Calculated properties

r2SCAN run on In2GaAl5N8 (No. 8), neutral interstitial Ga, 32-atom supercell (remark: doubtful: the moment doesn't fit the electron count, so bands are partly filled on this k-mesh) finished: total spin moment per cell = 0.778 μ_B, maximum local spin moment = 0.063 μ_B
LDA run on HfSn3Se8 (No. 2), P-for-Se substitution (site 1 of 4), 1/16 substitution (remark: doubtful) finished: total spin moment per cell = 0.209 μ_B, maximum local spin moment = 0.093 μ_B
PBEsol run on InAl2B3N6 (No. 8), neutral N vacancy (site 1 of 6), 36-atom supercell (remark: doubtful: the moment doesn't fit the electron count, so bands are partly filled on this k-mesh) finished: total spin moment per cell = 0.850 μ_B, maximum local spin moment = 0.073 μ_B
PBEsol run on Cd2SeTe (No. 25), Bi-for-Se substitution (site 2 of 3), 1/6 substitution (remark: doubtful) finished: total spin moment per cell = 0.334 μ_B, maximum local spin moment = 0.091 μ_B
r2SCAN run on RuAl2 (I4/mmm), Bi substituting for Al, 1 in 18 (remark: doubtful) finished: total spin moment per cell = 2.002 μ_B, maximum local spin moment = 0.278 μ_B
PBEsol run on In2Ga4PAs5 (No. 156), Pb-for-In substitution (next to 1 As and 3 P), 1/8 substitution (remark: doubtful) finished: total spin moment per cell = 0.333 μ_B, maximum local spin moment = 0.036 μ_B
r2SCAN+rVV10 run on Al6C3N2 (R-3m), Mn substituting for Al (next to 1 C and 3 N), 1 in 24 finished: total spin moment per cell = 4 μ_B, maximum local spin moment = 3.734 μ_B
BEEF-vdW run on Ga3AlP4 (No. 2), neutral Ga vacancy (site 3 of 3), 32-atom supercell (remark: doubtful: the moment doesn't fit the electron count, so bands are partly filled on this k-mesh) finished: total spin moment per cell = 0.557 μ_B, maximum local spin moment = 0.082 μ_B